First-principles data

Within r²SCAN+U on a learned potential's paths, barium vacancy diffusion in Mn₃Ba₄O₁₀ in Cmce (ion charge: 2, path: the easiest) is found to have a migration barrier of 1.99 eV.
Hafnium vacancy diffusion in polar orthorhombic HfO₂ (charge state -4) was studied in RPA+ on r²SCAN's orbitals (remark: In 96 sites r2SCAN's value is 4.78 eV, so it may not be converged with the cell's size; not checked against measurements), where its single-hop diffusion barrier at the second-shortest hop distance of 3.47 Å equals 4.71 eV.
Vacancy-mediated magnesium diffusion on the zinc sublattice in zinc blende ZnS (charge state -2) was studied in RPA+ on HSE06's orbitals (remark: this method missed its lab check), where its activation energy for 3D migration equals 1.25 eV.
Within CCSD(T) embedded in RPA+, Gaᵢ migration in 4H-SiC (charge state +1) (remark: this method missed its lab check) is found to have a migration energy barrier Em within the (0 0 1) plane of 1.79 eV.
Within r²SCAN on a learned potential's paths, boron vacancy diffusion in Ir₅NiMg₂B₂ in P4/mbm (path: the easiest) is found to have a migration barrier of 2.43 eV.
Within HSE06, Cuᵢ migration in GaN (charge state +1) is found to have a 2D migration barrier in the (0 0 1) plane of 0.75 eV.
Within HSE06, Sbᵢ migration in anatase TiO₂ (charge state +5) (remark: In r2SCAN a form with the displaced host atom further from the guest, or the host further rearranged, lies up to 0.4 eV below the lowest compact form) is found to have a migration barrier for 3D diffusion of 2.27 eV.
Within r2SCAN, Mn migration by the interstitial mechanism in Si (diamond-cubic, charge +1, unpaired electrons: 4) is found to have an activation energy for 3D migration of 0.62 eV.